Compound & Symmetry & Theory & Absorption of a small sphere in water (400 to 700 nm) [μm²/μm³] & Absorption of a small sphere in water (700 to 1350 nm) [μm²/μm³] \\
\hline
OsTaZr & Imma & r²SCAN & 11 & 3.6 \\
Sn$_2$LiSeS$_3$ & R$\bar{3}$m & r²SCAN & 3.2 & 3.0 \\
PtNiP & Pmn2$_1$ & r²SCAN & 14 & 5.7 \\
Zn$_9$Au$_3$La & C2/m & r²SCAN & 19 & 3.3 \\
SnAu$_2$Sb & Pmmm & r²SCAN & 6.6 & 1.8 \\
AgPd$_4$La & F$\bar{4}$3m & r²SCAN & 17 & 6.3 \\
ScAgTe$_2$O$_8$ & Cmmm & r²SCAN & 5.8 & 4.8 \\
AlCo$_2$YC & Cmcm & r²SCAN & 16 & 5.7 \\